{"formula": "HfSnS2Se2", "sg": "P3m1, #156", "case": "F_S center (next to 3 Hf), 1-in-8 replacement", "xc": "LDA", "remark": "doubtful: it includes the strain energy of another functional's geometry", "energy of substitution [eV]": -1.86}
{"formula": "tin(IV) selenide (SnSe2)", "case": "Va_Sn⁰ center in a sheet, in-plane biaxial strain ε = +0.5%, 36-atom cell, Se-rich limit", "xc": "PBE", "ΔEf [eV]": 2.11}
{"formula": "LaYGeI2", "sg": "R3m, #160", "case": "two-dimensional (2D) nanosheet, 2L", "xc": "HSE06", "remark": "doubtful: the run may have ended in a false, metastable or unconverged electronic or spin state", "theoretical band gap [eV]": 0.26}
{"formula": "wurtzite boron nitride(10-10) surface", "case": "thickness t = 8.9 Å", "xc": "PBE", "ionization potential (IP) [eV]": 6.33}
{"formula": "Cu8O3S", "sg": "P-42m, #111", "case": "S_Cu⁰ center (next to 2 O), relative to the pure elements, supercell of 24 atoms", "xc": "PBE", "remark": "doubtful: it includes the strain energy of another functional's geometry", "ΔEf [eV]": 1.16}
{"formula": "B20 NiSi", "sg": "P213", "case": "(001) surface, 6.7 Å film", "xc": "PBE", "electron work function [eV]": 4.60, "expt.": "NiSi (Pnma): work function 4.82 eV"}
{"formula": "KNaTe", "sg": "Pnma", "case": "(001) surface, 14.1 Å film", "xc": "PBE+D4", "remark": "doubtful: it includes the strain energy of another functional's geometry", "surface energy per unit area [J/m^2]": 0.34}
{"formula": "wurtzite AlN", "sg": "P63mc", "case": "(10-10) surface, 13.5 Å film", "xc": "HSE06@PBE", "theoretical band gap [eV]": 3.93, "expt.": "bulk AlN (P63mc): band gap 6.1 eV"}
{"formula": "Bi2Sb2SeSTe4", "case": "Va_Te⁰ center (site 4 of 4) in a sheet, 20-atom simulation cell", "xc": "PBE0@PBE", "remark": "doubtful", "electron affinity χ [eV]": 4.67}
{"formula": "SnCd2Se2Te", "sg": "P3m1, #156", "case": "P_Se center (next to 3 Cd and 3 Sn), 1-in-8 replacement", "xc": "PBEsol", "N(E) within ~0.4 eV of EF [states/eV per atom]": 0.198}
{"formula": "bcc strontium", "xc": "PBE+D4", "N(E) within ~0.4 eV of EF [states/eV per atom]": 1.289, "elastic constant C11 [GPa]": 11.98, "elastic constant C12 [GPa]": 11.95, "elastic constant C44 [GPa]": 10.28}
{"formula": "YSc2N3", "sg": "P2/m, #10", "case": "Va_N⁰ center (site 3 of 4), relative to the pure elements, supercell of 24 atoms", "xc": "PW91", "remark": "doubtful: it includes the strain energy of another functional's geometry", "ΔEf [eV]": 3.84}